First-principles data

formula  system  functional  remark  Ru 3d5/2 relative binding energy (substrate line set to zero) [eV]
bare RuAl(110)  surface Ru atom (bonded to 6 Al and 4 Ru, and to W of the adsorbate; 0.4 Å below the adsorbate-free surface's top heavy atom) beside intact adsorbed WF6, coverage 1.00 per nm²  PBEsol ΔSCF on r2SCAN+rVV10 geometries  its lab check passed, but had no case like this; partly dissociated, with a bond stretched by over 18%; at best metastable, as a reacted form is lower  0.45